Computed values

r2SCAN+rVV10 run on rhombohedral scandium bismuth selenide Sc5Bi4Se (space group R-3m, rhombohedral) finished: D_calc = 7.46 g/cm^3, energy above the convex hull of competing phases = 31 meV/atom, atomisation energy per atom = 4.43 eV/atom, Fermi-level density of states = 0.27 per eV per atom
r2SCAN+rVV10 run on tetragonal OsCd3In8Sn4As16 (space group I-4m2, tetragonal) finished: D_calc = 5.84 g/cm^3, energy above the convex hull of competing phases = 86 meV/atom, atomisation energy per atom = 3.21 eV/atom, Fermi-level density of states = 0.13 per eV per atom
DFT-r2SCAN run on Ca3Cu2Zn3 (space group Cmcm) finished: D_calc = 4.38 g/cm^3, energy above the convex hull of competing phases = 10 meV/atom, atomisation energy per atom = 2.53 eV/atom, Fermi-level density of states = 0.64 per eV per atom
r2SCAN+rVV10 run on ScRu2Sb (space group Fm-3m) finished: D_calc = 9.68 g/cm^3, energy above the convex hull of competing phases = -109 meV/atom, atomisation energy per atom = 5.77 eV/atom, Fermi-level density of states = 0.04 per eV per atom
DFT-r2SCAN run on orthorhombic intermetallic Ru63Sn (space group Fmm2, orthorhombic) finished: D_calc = 12.39 g/cm^3, energy above the convex hull of competing phases = 16 meV/atom, atomisation energy per atom = 6.24 eV/atom, Fermi-level density of states = 0.75 per eV per atom
DFT-r2SCAN run on orthorhombic niobium nickel silicide NbNiSi (space group Pnma, orthorhombic) finished: D_calc = 7.43 g/cm^3, energy above the convex hull of competing phases = -48 meV/atom, atomisation energy per atom = 5.99 eV/atom, Fermi-level density of states = 0.61 per eV per atom
r2SCANh run on Ca7Pd8SnTe8O48 (space group P-1) finished: D_calc = 5.56 g/cm^3
DFT-r2SCAN run on inverse perovskite Ca3TlN finished: D_calc = 4.73 g/cm^3, energy above the convex hull of competing phases = 27 meV/atom, atomisation energy per atom = 3.39 eV/atom, Fermi-level density of states = 0.55 per eV per atom